Calculated properties

According to r2SCAN on HSE06 geometries, the (Cl<sub>C</sub> + F<sub>i</sub>) complex in 4H-carborundum (4H polytype, charge +1, spin 1/2, on the hexagonal site of C, about C1 symmetry, nucleus: Si with 4 C at 1.87 to 1.90 Å, 3.15 Å from the atom with the most spin) (remark: the isotropic part lacks core polarization) has an isotropic hyperfine constant a(²⁹Si) of -25.0 MHz and a b(²⁹Si) (A∥ = a + 2b) of -1.32 MHz.